Within DFT-r2SCAN, rhombohedral Fe17Dy2C3 (space group R-3m) is found to have a nearest-neighbour bond length d(Fe–C) of 1.88 Å, a first-neighbor distance r(Fe–Fe) of 2.41 Å and a nearest-neighbour bond length d(Dy–C) of 2.51 Å.
monoclinic PbLi10Si2O10 (space group C2/m) was studied in DFT-r2SCAN, where its nearest-neighbour bond length d(Si–O) equals 1.63 Å, its nearest-neighbour bond length d(Li–O) equals 1.84 Å and its nearest-neighbour bond length d(Pb–O) equals 2.20 Å.
YHBr3 (space group P2/c) was studied in r2SCAN+rVV10, where its m_e* equals 2.70 m₀.
tetragonal Co4Hf4Ge7 (space group I4/mmm) was studied in DFT-r2SCAN, where its stiffness coefficient c11 equals 335 GPa, its stiffness coefficient c12 equals 111 GPa, its stiffness coefficient c13 equals 85.0 GPa, its stiffness coefficient c33 equals 331 GPa, its stiffness coefficient c44 equals 85.7 GPa and its stiffness coefficient c66 equals 117 GPa.
Within r2SCAN+U, orthorhombic MoBa2O4 (space group Immm) is found to have a stiffness coefficient c11 of 270 GPa, a stiffness coefficient c12 of 60.0 GPa, a stiffness coefficient c13 of 75.3 GPa, a stiffness coefficient c22 of 218 GPa, a stiffness coefficient c23 of 76.5 GPa and a stiffness coefficient c33 of 191 GPa.
Within DFT-r2SCAN, tetragonal Zn6AgNi (space group P4/mmm) is found to have a formation energy of -0.08 eV atom⁻¹.
orthorhombic TiAg2K2S4 (space group C222) was studied in r2SCAN+rVV10, where its a-axis hole mass m_h,a equals 0.53 m₀ and its m_h* along c equals 0.59 m₀.
monoclinic C10H20N2O6 (space group P2_1/c) was studied in r2SCAN+rVV10 shifted to the HSE06 gap, where its lowest photon energy with direct absorption coefficient α_dir ≥ 1 μm⁻¹ equals 6.21 eV, its theoretical absorption edge offset above E_g equals 0.84 eV, its lowest photon energy with direct absorption coefficient α_dir ≥ 10 μm⁻¹ equals 6.83 eV, its absorption coefficient at 589 nm from direct transitions equals 0.00 per μm and its photovoltaic efficiency limit of a 0.5 μm film from direct optical transitions equals 0.0 %.
Within r2SCAN+U+rVV10, monoclinic V2FrCl8 (space group C2/m) is found to have a V-3d N(E_F) per eV per V atom of 2.28 and a Cl-3p N(E_F) per eV per Cl atom of 0.30.
KHgPdF6 (space group C2) was studied in DFT-r2SCAN, where its m_e* equals 25.00 m₀.
Sr2Ni3AuSb4 (space group P-4m2) was studied in DFT-r2SCAN, where its EFG V_zz (Sr) equals 0.89 ×10²¹ V/m², its asymmetry parameter of the electric field gradient at Sr equals 0.58, its magnitude of the Sr quadrupole coupling constant equals 6.56 MHz and its highest Sr NQR frequency equals 1.06 MHz.
tetragonal SnIn2Mg (space group P4/mmm) was studied in DFT-r2SCAN, where its EFG V_zz (Mg) equals 0.40 ×10²¹ V/m², its asymmetry parameter of the electric field gradient at Mg equals 0.00, its magnitude of the Mg quadrupole coupling constant equals 1.95 MHz, its highest Mg NQR frequency equals 0.585 MHz, its EFG V_zz (In) equals -2.34 ×10²¹ V/m² and its asymmetry parameter of the electric field gradient at In equals 0.15.
Within DFT-r2SCAN, orthorhombic Al5Pt3Ca2 (space group Cmc2_1) is found to have a nearest-neighbour bond length d(Pt–Al) of 2.53 Å and a nearest-neighbour bond length d(Ca–Pt) of 2.78 Å.
monoclinic Sn2Co (space group C2/m) was studied in DFT-r2SCAN, where its real part of the dielectric constant at a wavelength of 633 nm equals 3.6 and its dielectric loss factor ε″ at 633 nm wavelength equals 21.
tetragonal InHg2Ca3 (space group P4/mmm) was studied in DFT-r2SCAN, where its optical reflectivity R at 450 nm equals 56 %, its optical reflectivity R at 550 nm equals 61 %, its optical reflectivity R at 633 nm equals 69 % and its optical reflectivity R at 650 nm equals 69 %.
Within r2SCAN+U shifted to the HSE06 gap, monoclinic Sr2V3O9H (space group P2_1/m) is found to have a refractive index in the long-wavelength limit of 1.97, an optical permittivity ε_opt of 3.87, a refractive index at a wavelength of 589 nm of 2.02, a double refraction at long wavelengths of 0.097, a birefringence at 589 nm of 0.106 and a constringence of 28.
Within r2SCAN+rVV10, PbEu2I6 (space group R-3m) is found to have an effective mass of holes in the a–b plane of 12 m₀.
NaMnGeF5 (space group C2/c) was studied in r2SCAN+U, where its hole effective mass m_h* at 15° from the (001) normal equals 7.4 m₀, its m_h* (15° from a) equals 12 m₀ and its hole eff. mass (b direction) equals 14 m₀.
Within DFT-r2SCAN, Sr4MgTi3O12 (space group Im-3m) is found to have an asymmetry parameter of the electric field gradient at Ti of 0.00, a magnitude of the Ti quadrupole coupling constant of 34.3 MHz and a highest Ti NQR frequency of 7.36 MHz.
Within DFT-r2SCAN, Ca2CuZn7 (space group P-4m2) (remark: metallic, and in good metals electrons carry most of the heat) is found to have a B/G ratio of 5.49, a longitudinal acoustic velocity of 3.74 km/s, a transverse sound velocity of 1.43 km/s, a mean acoustic wave velocity of 1.63 km/s, a Debye temperature T_D of 184 K and an amorphous limit of the lattice thermal conductivity of 0.53 W m⁻¹ K⁻¹.
monoclinic Ba3Si2P4 (space group C2/c) was studied in r2SCAN+rVV10, where its hole eff. mass (b direction) equals 0.50 m₀, its effective hole mass along a direction tilted 17° from the c axis equals 1.4 m₀ and its hole eff. mass (17° from bc-plane normal) equals 3.0 m₀.
(NH4)2PdCl6 (space group P21/c) was studied in r2SCAN+rVV10, where its stiffness coefficient c44 equals 12.9 GPa, its stiffness coefficient c55 equals 13.2 GPa, its stiffness coefficient c66 equals 6.9 GPa, its stiffness coefficient c15 equals 0.4 GPa, its stiffness coefficient c25 equals -0.6 GPa and its stiffness coefficient c35 equals -0.1 GPa.
rhombohedral Ga3AgCs2F12 (space group R-3m) was studied in DFT-r2SCAN, where its average volume of cesium atoms by Bader partitioning equals 36.6 Å3, its average volume of silver atoms by Bader partitioning equals 19.7 Å3, its average volume of gallium atoms by Bader partitioning equals 6.4 Å3 and its average volume of fluorine atoms by Bader partitioning equals 14.5 Å3.
Within r2SCAN+rVV10, YSbAs2 (space group Pm) is found to have an incompressibility of 61 GPa.